{"formula": "pyridine adsorbed on α-cristobalite SiO2(101) with 4.9 Cl per nm²", "case": "molecularly adsorbed at 0.61 per nm²", "xc": "r²SCAN+rVV10", "nearest nonbonded approach of adsorbate H to surface Cl [Å]": 2.81}